DFT results

We ran r2SCAN on orthorhombic Al2Cd2Te5 in Imm2 and found that its ρ is 4.97 g/cc, its decomposition energy ΔEd (compound minus competing phases) is 44 meV per atom and its cohesive energy of the solid is 2.83 eV per atom.
When orthorhombic B4BeTi2 in Immm is calculated with r2SCAN, the ρ is 3.80 g/cc, the decomposition energy ΔEd (compound minus competing phases) is 562 meV per atom, the cohesive energy of the solid is 5.81 eV per atom and the N(EF) is 0.27 per eV per atom.
When monoclinic LiO5V2 in P21/m is calculated with r2SCAN+U, the ρ is 2.96 g/cc and the decomposition energy ΔEd (compound minus competing phases) is 72 meV per atom.
When Hf2FeSi2 in C2/m is calculated with PBEsol, the ρ is 10.22 g/cc and the N(EF) is 0.46 per eV per atom.
When monoclinic Co2O10V3 in C2/m is calculated with r2SCAN, the ρ is 5.25 g/cc and the cohesive energy of the solid is 5.49 eV per atom.
We ran r2SCAN+U on rhombohedral Ba2CoO6Ta in R3m and found that its ρ is 7.53 g/cc and its decomposition energy ΔEd (compound minus competing phases) is 18 meV per atom.
We ran r2SCAN on orthorhombic BLiS2 in Pna21 and found that its ρ is 2.28 g/cc, its decomposition energy ΔEd (compound minus competing phases) is 21 meV per atom and its cohesive energy of the solid is 4.32 eV per atom.
We ran PBE on rhombohedral F7Gd2Rb in R-3m and found that its ρ is 5.11 g/cc, its decomposition energy ΔEd (compound minus competing phases) is 34 meV per atom and its cohesive energy of the solid is 5.42 eV per atom.
We ran r2SCAN+rVV10 on monoclinic Cl5CuK3 in C2/c and found that its ρ is 2.54 g/cc, its decomposition energy ΔEd (compound minus competing phases) is 43 meV per atom and its cohesive energy of the solid is 3.26 eV per atom.
We ran PBE on orthorhombic LaNi4Si in Cmmm and found that its ρ is 7.67 g/cc, its decomposition energy ΔEd (compound minus competing phases) is -31 meV per atom, its cohesive energy of the solid is 5.17 eV per atom and its N(EF) is 0.70 per eV per atom.
We ran r2SCAN on triclinic B2Li2O5Zn in P1 and found that its ρ is 3.10 g/cc, its decomposition energy ΔEd (compound minus competing phases) is 18 meV per atom and its cohesive energy of the solid is 5.48 eV per atom.
We ran r2SCAN+U on tetragonal F6FeNa in P42nm and found that its ρ is 2.78 g/cc and its decomposition energy ΔEd (compound minus competing phases) is 13 meV per atom.